- a-SiO2 (4.1 OH/nm²), reaction O-H* + RuO4 → O-RuO3(OH)* at a full inhibitor layer of methanesulfonic acid (bound by MeSO3H + OH* → CH3SO3* + H2O; 3.4 per nm²), 1.45 nm² supercell: r2SCAN+rVV10 (remark: one patch of a glass that a learned potential made; the slab has a lower form) reacting H-O distance at the transition state (shorter of two) 1.05 Å, reacting H-O distance at the transition state (longer of two) 1.45 Å, reacting Ru-O distance at the transition state 2.43 Å